crystal; space group; functional; result
YSc2O4; Cmcm; phonons alone in r2SCAN, at 300 K; "electronic mean free path ℓ at room temperature 5.7 nm; phonon-limited electrical resistivity at room temperature 56.85 μΩ-cm"
LaTh; P4/mmm; phonons alone in PBEsol, at 300 K; electronic mean free path ℓ at room temperature 2.0 nm
Sr3Ga8; Immm; phonons alone in r2SCAN, at 300 K; "electronic mean free path ℓ at room temperature 8.02 nm; ρph(300 K) from r2SCAN with any SOC correction 33.11 μΩ-cm"
Ba2PtIn3; Cm; phonons alone in PBEsol, at 300 K; electronic mean free path ℓ at room temperature 7.3 nm
Sc2ZrN2; Immm; phonons alone in PBEsol, at 300 K; electronic mean free path ℓ at room temperature 7.1 nm
NiZn3; I4/mmm; phonons alone in PBEsol, at 300 K; electronic mean free path ℓ at room temperature 12.8 nm
Ta3W; Immm; the Boltzmann equation for a metal (on r2SCAN's electron-phonon coupling, with PBEsol's spin-orbit correction); "electronic mean free path ℓ at room temperature 6.0 nm; phonon-limited electrical resistivity at room temperature 13.13 μΩ-cm; electrical resistivity of a square nanowire 8 nm wide at room temperature (r2SCAN, with any SOC correction) 15.3 μΩ-cm; Drude relaxation time at room temperature (r2SCAN, with any spin-orbit correction) 8.8 fs; maximum-to-minimum directional resistivity ratio from r2SCAN with any spin-orbit coupling correction 2.04; r2SCAN electron-phonon resistivity at room temperature in the lowest-resistivity direction, including any SOC correction 9.60 μΩ-cm"
Ti4N5; I4/m; phonons alone in PBEsol, at 300 K; electronic mean free path ℓ at room temperature 4.9 nm
Y3Te4; Pbam; the Boltzmann equation for a metal (on r2SCAN's electron-phonon coupling, with PBEsol's spin-orbit correction); "electronic mean free path ℓ at room temperature 8.8 nm; phonon-limited electrical resistivity at room temperature 61.02 μΩ-cm; electrical resistivity of a square nanowire 8 nm wide at room temperature (r2SCAN, with any SOC correction) 59.7 μΩ-cm; Drude relaxation time at room temperature (r2SCAN, with any spin-orbit correction) 17.5 fs; maximum-to-minimum directional resistivity ratio from r2SCAN with any spin-orbit coupling correction 3.04; r2SCAN electron-phonon resistivity at room temperature in the lowest-resistivity direction, including any SOC correction 33.74 μΩ-cm"
Ti5Al2C3; R-3m; phonons alone in PBEsol, at 300 K; electronic mean free path ℓ at room temperature 12.6 nm
La3HgO; Imma; the Boltzmann equation for a metal (on r2SCAN's electron-phonon coupling, with PBEsol's spin-orbit correction); "electronic mean free path ℓ at room temperature 4.2 nm; phonon-limited electrical resistivity at room temperature 68.51 μΩ-cm; electrical resistivity of a square nanowire 8 nm wide at room temperature (r2SCAN, with any SOC correction) 92.1 μΩ-cm; Drude relaxation time at room temperature (r2SCAN, with any spin-orbit correction) 9.8 fs; maximum-to-minimum directional resistivity ratio from r2SCAN with any spin-orbit coupling correction 1.12; r2SCAN electron-phonon resistivity at room temperature in the lowest-resistivity direction, including any SOC correction 65.27 μΩ-cm"
HfTa3C4; Pm-3m; phonons alone in PBEsol, at 300 K; electronic mean free path ℓ at room temperature 5.7 nm
Y2InSe; Cmcm; phonons alone in PBEsol, at 300 K; electronic mean free path ℓ at room temperature 5.9 nm
Ta5W2; R-3m; the Boltzmann equation for a metal (on r2SCAN's electron-phonon coupling, with PBEsol's spin-orbit correction); "electronic mean free path ℓ at room temperature 5.4 nm; phonon-limited electrical resistivity at room temperature 15.98 μΩ-cm; electrical resistivity of a square nanowire 8 nm wide at room temperature (r2SCAN, with any SOC correction) 22.8 μΩ-cm; Drude relaxation time at room temperature (r2SCAN, with any spin-orbit correction) 8.1 fs; maximum-to-minimum directional resistivity ratio from r2SCAN with any spin-orbit coupling correction 1.26; r2SCAN electron-phonon resistivity at room temperature in the lowest-resistivity direction, including any SOC correction 14.87 μΩ-cm"
Nb6GaC4; Cmcm; phonons alone in PBEsol, at 300 K; electronic mean free path ℓ at room temperature 4.4 nm
BaNiGe; Pnma; phonons alone in PBEsol, at 300 K; electronic mean free path ℓ at room temperature 3.2 nm